{"formula": "Na/Ga co-substituted wurtzite ZnO with cation-site fractions of 16.7% Na and 16.7% Ga", "case": "stress-free, Zn32Na8Ga8O48 SQS supercell, one configuration", "xc": "hybrid DFT (HSE06)", "remark": "not checked against measurements", "squared thickness-mode coupling factor k_t² [%]": 7.0}
{"formula": "isolated system of one neutral bromine atom and one neutral platinum atom", "case": "lowest-energy state found, zero impact parameter, as a function of c.m. collision energy", "xc": "scalar-relativistic ωB97M-V", "remark": "not checked against measurements", "r_min at 300 eV [angstrom]": 0.936, "r_min at 1000 eV [angstrom]": 0.693, "r_min at 3000 eV [angstrom]": 0.511}
{"formula": "gas-phase reaction Al(N(CH3)2)2Cp → Al(N(CH3)2)2 + Cp", "xc": "optB88-vdW//PBE0-D3(BJ)", "remark": "not checked against measurements", "enthalpy of reaction at 298 K [kJ mol⁻¹]": 289.0}
{"formula": "fluorite CeO2", "case": "Na dopant on a Ce site (Na_Ce)", "xc": "DFT (r2SCAN)", "QTAIM charge of the Na atom with the defect in the +1 charge state [e]": 0.88, "QTAIM charge of the Na atom with the defect in the 0 charge state [e]": 0.88, "QTAIM charge of the Na atom with the defect in the -3 charge state [e]": 0.89}
{"formula": "a free-standing (101) film of 6 cation layers cut from rutile (P42/mnm) TiO2", "case": "2×1 cell, with 2 × (O replaced by NH) on each face per 50 Å² cell", "xc": "r2SCAN+rVV10", "remark": "not checked against measurements", "surface formation energy (mean of both faces, relative to the crystal and free NH3 and H2O at 0 K) [J m⁻²]": 1.78, "energy of reaction of the bare film with NH3 to release H2O, per O replaced by NH (exothermic if negative) [eV]": 0.490}
{"formula": "gas-phase reaction F2 → 2 F", "xc": "CCSD(T)//PBE0-D3(BJ)", "remark": "not checked against measurements", "enthalpy of reaction at 298 K [kJ mol⁻¹]": 146.7}
{"formula": "wurtzite GaN with 8.33% B on the cation sublattice", "case": "stress-free, Ga44B4N48 SQS supercell, one configuration", "xc": "r2SCAN+rVV10", "ECN of Ga": 4.0, "d_mean(Ga), bond length [angstrom]": 1.938, "ECN of B": 3.9, "d_mean(B), bond length [angstrom]": 1.650, "ECN of N": 3.7, "d_mean(N), bond length [angstrom]": 1.889}
{"formula": "clean GaN(10-10) surface under +3.0% in-plane strain", "case": "reaction NH3(g) → NH2* + H* (dissociative adsorption; NH2 goes to the Ga atom and H to the N atom) at two bonded surface atoms (bare Ga and bare N), 1.40 nm² slab cell", "xc": "transition-state theory on ωB97M-V//r2SCAN+rVV10", "remark": "r2SCAN+rVV10 missed its lab check on barriers", "lg(k/s⁻¹), adsorbed state → TS, at 700 °C": 9.3, "lg(k/s⁻¹), adsorbed state → TS, at 900 °C": 10.0, "lg(k/s⁻¹), adsorbed state → TS, at 1100 °C": 10.5}
{"formula": "A15 Mo3Al", "sg": "Pm-3n, #223", "case": "relaxed using the r2SCAN functional", "xc": "LAK + Boltzmann transport with a constant mean free path", "remark": "not checked against measurements", "orbital MR (B ⊥ I, Bλ = 100 T nm, three-axis average) [%]": 1.7, "orbital MR (B ⊥ I, Bλ = 1000 T nm, three-axis average) [%]": 34, "longitudinal orbital magnetoresistance Δρ/ρ at Bℓ = 100 T nm, averaged over three axes [%]": 0.47, "longitudinal orbital magnetoresistance Δρ/ρ at Bℓ = 1000 T nm, averaged over three axes [%]": 3.7}
{"formula": "oxygen-vacancy–sulfur complex near the interface of an amorphous Al2O3 film on amorphous In3GaZn2O8", "case": "0.4 Å from interface 1 on the amorphous In3GaZn2O8 side", "xc": "TASK", "remark": "one site in one model; a metastable level in HSE06; the glass itself may hold the carrier; includes a wider rearrangement of the stack; the same calculation in HSE06 missed its lab check", "+2/+1 trap level above the valence band edge of amorphous In3GaZn2O8 [eV]": 0.98}
{"formula": "a free-standing (101) film of 16 cation layers cut from polar orthorhombic (Pca21) Hf0.5Zr0.5O2", "case": "polar axis c, Hf and Zr in alternate planes, bare", "xc": "r2SCAN+rVV10", "remark": "not checked against measurements; it may have no barrier to the lower form; only metastable", "average bond length in cation layer 13 from the positive polar surface [angstrom]": 2.123, "average bond length in cation layer 14 from the positive polar surface [angstrom]": 2.130, "average bond length in cation layer 15 from the positive polar surface [angstrom]": 2.107, "average bond length in cation layer 16 from the positive polar surface [angstrom]": 2.060}
{"formula": "4-atom Bi nucleus on H-terminated Si(111) (1 H per top Si)", "case": "lowest in energy among the flat-lying isomers", "xc": "r2SCAN+rVV10", "remark": "the flat form isn't level", "closest Bi···Bi contact within the cluster [angstrom]": 2.93, "minimum distance to surface H atoms [angstrom]": 3.02, "total Bader charge of the cluster [e]": 0.11, "total Hirshfeld spin moment of the cluster [μB]": 0.0, "cluster–support adhesion energy, E_adh (gas-phase cluster fixed in the adsorbed geometry as reference, positive for binding) [eV]": 0.52}
{"formula": "CH2CCO/Rh(111)", "xc": "RPBE//rev-vdW-DF2", "remark": "the same calculation in rev-vdW-DF2 missed its lab check", "adsorption energy E_ads (negative = bound) [eV]": -2.06, "formation energy w.r.t. CH4(g) + H2O(g) + H2(g) [eV]": 4.65}
{"formula": "Cu on free-standing pristine 1L 1H-WSe2 under +4% biaxial strain (tensile)", "xc": "rev-vdW-DF2 on r2SCAN+rVV10 geometries", "remark": "not checked against measurements", "permeation barrier across the sheet, referenced to the landing site [eV]": 1.03}
{"formula": "gas-phase dissociative electron attachment e⁻ + ZnEtF → ZnF + C2H5⁻", "xc": "ωB97M-V//ωB97X-D3(BJ)", "remark": "not checked against measurements", "thermochemical reaction threshold ΔE(0 K) [eV]": 3.25}
{"formula": "a-HfO2 with an OH site density of 6.7 sites/nm²", "case": "reaction O-H* + HfCl4 → O-HfCl3* + HCl at a full inhibitor layer of (dimethylamino)trimethylsilane (bound by SiMe3(NMe2) + H* → SiC3H9* + C2H7N; 2.5 per nm²), 1.19 nm² supercell, gas pressure 10 Pa", "xc": "transition-state theory on HSE06-D3(BJ)//r2SCAN+rVV10", "remark": "not checked against measurements; one patch of a glass that a learned potential made; with estimated vibrations", "log10 of the net rate per site in s⁻¹ at 150 °C, ignoring competing reactions": 1.0, "log10 of the net rate per site in s⁻¹ at 250 °C, ignoring competing reactions": 2.7, "log10 of the net rate per site in s⁻¹ at 350 °C, ignoring competing reactions": 2.1}